Simulation summary

Q: What does r²SCAN give for Si on O's site in amorphous InGaZnO4 (mean over sites) (remark: the same calculation in HSE06 failed its lab check; a learned potential made the glass; only 1 of 6 sites gave a value)?
A: The charge-state transition level (-2/-1) referenced to the VBM is 1.93 eV.

Task: estimate the r²SCAN with HSE06 band edges result for the point defect N_S in Sm₂Ti₂O₅S₂ (space group I4/mmm, tetragonal) (remark: further charges may be stable; 4f levels left out).
Answer: acceptor ionization energy (-1/0) 0.20 eV

Q: What does HSE give for As on In's site in In2AsP (space group I-42d)?
A: The charge-state transition level (+1/+2) referenced to the VBM is 0.45 eV, the charge-state transition level (+1/+2) under the CBM is 0.45 eV, the charge-state transition level (0/+1) referenced to the VBM is 0.75 eV and the donor ionization energy (0/+1) is 0.16 eV.

Task: estimate the r²SCAN with HSE06 band edges result for the point defect Mn_Ir in BiGaIr₂S₆ (space group P2₁/m, monoclinic) (reduced coordinates (0.25, 0.25, 0.75), position 2e) (remark: further charges may be stable).
Answer: acceptor ionization energy (-1/0) 0.61 eV and charge-state transition level (-1/0) under the CBM 1.03 eV

Task: estimate the DD-RSH-CAM result for the point defect N_Te in Ag₂HgSnTe₂S₂ (space group C2, monoclinic).
Answer: acceptor ionization energy (-1/0) 0.10 eV and charge-state transition level (-1/0) under the CBM 0.68 eV

Task: estimate the r²SCAN with HSE06 band edges result for the point defect Ti_Nb in Mg₃Nb₂O₈ (space group Cmce, orthorhombic).
Answer: acceptor ionization energy (-1/0) 1.74 eV and charge-state transition level (-1/0) under the CBM 4.37 eV

Task: estimate the r²SCAN with HSE06 band edges result for the point defect Oᵢ in (H₃O)LiSO₄ (space group Pna2₁, orthorhombic).
Answer: charge-state transition level (-2/-1) referenced to the VBM 4.48 eV

Task: estimate the r²SCAN with HSE06 band edges result for the point defect Oᵢ in CdPtGeO₅ (space group C2/c, monoclinic) (remark: further charges may be stable).
Answer: charge-state transition level (-2/0) referenced to the VBM 0.40 eV

Task: estimate the HSE result for N on Se's site in CuZn2InSe4 (space group I-42m).
Answer: acceptor ionization energy (-1/0) 0.06 eV and charge-state transition level (-1/0) under the CBM 1.37 eV

Q: What does r²SCAN with HSE06 band edges give for the point defect Alᵢ in tetragonal rutile SnO₂ (remark: further charges may be stable)?
A: The charge-state transition level (+1/+2) referenced to the VBM is 2.74 eV and the charge-state transition level (0/+1) referenced to the VBM is 2.81 eV.

Q: What does r²SCAN with HSE06 band edges give for the point defect V_Sn in SrSnO₃ (space group Imma, orthorhombic) (remark: The perfect crystal gains by a distortion that a defect or a carrier set off in another calculation, so it is probably unstable at 0 K, and these numbers are for the undistorted form)?
A: The charge-state transition level (-3/0) referenced to the VBM is 1.70 eV, the charge-state transition level (-3/0) under the CBM is 1.78 eV, the charge-state transition level (-4/-3) referenced to the VBM is 1.85 eV and the charge-state transition level (-4/-3) under the CBM is 1.62 eV.

Task: estimate the r²SCAN with HSE06 band edges result for the point defect Oᵢ in sillenite Bi₁₂GeO₂₀ (remark: further charges may be stable).
Answer: charge-state transition level (-2/0) referenced to the VBM 1.53 eV and charge-state transition level (-2/0) under the CBM 2.09 eV

Task: estimate the HSE result for N on O's site next to a vacancy of Al in rhombohedral LaAlO3 (space group R-3c).
Answer: charge-state transition level (+1/+2) referenced to the VBM 1.76 eV, charge-state transition level (+1/+2) under the CBM 3.71 eV, charge-state transition level (-3/+1) referenced to the VBM 2.58 eV, charge-state transition level (-3/+1) under the CBM 2.88 eV, charge-state transition level (-4/-3) referenced to the VBM 2.84 eV and charge-state transition level (-4/-3) under the CBM 2.62 eV

Task: estimate the r²SCAN+rVV10 with HSE06 band edges result for Si on V's site in V2O5 (space group C2/m).
Answer: charge-state transition level (+1/+2) referenced to the VBM 1.19 eV and charge-state transition level (+1/+2) under the CBM 1.95 eV

Task: estimate the r²SCAN with HSE06 band edges result for the point defect La_Ba in BaPdTeO₆ (space group P312, trigonal) (remark: further charges may be stable).
Answer: charge-state transition level (0/+1) referenced to the VBM 2.27 eV and donor ionization energy (0/+1) 1.05 eV

Task: estimate the HSE result for S vacancy in 1T-PtS2 (space group P-3m1).
Answer: acceptor ionization energy (-1/0) 0.77 eV and charge-state transition level (-1/0) under the CBM 0.46 eV